Computed values

second transition state in the aqueous cleavage of the Si-N bond of Si(OH)-NH at a corner of the cage Si4(NH)6, whose other corners bear H (a cluster model of silicon nitride) by acid hydrolysis with H3O⁺, 3 further explicit waters, etchant at 1 mol/L, associative path; at this point: Si-N breaks and H transfer by ωB97M-V/SMD//B3LYP-D4 → Si-N WBO (bond to leaving group) 0.25, partial charge on the central Si from IAO population analysis 1.79 e, IAO charge on the leaving N -0.98 e
MoOF4 on H/Mo(110) at an H precoverage of 10.7 atoms/nm², slab area 1.12 × 10⁻¹⁴ cm² per cell by RPBE//rev-vdW-DF2 (remark: the same calculation in rev-vdW-DF2 missed its lab check on clean surfaces) → adsorption energy E_ads (negative = bound) -1.34 eV